Calculated properties

- a-InGaZnO4 at a low density of 4.75 g/cm³, Zn atom (bonded to 4 O at 1.91 to 2.00 Å), pristine, quenched model 1: HSE06 on r²SCAN geometries (remark: such values missed their lab check; a learned potential made the glass) quadrupole coupling C_Q of ⁶⁷Zn -14.0 MHz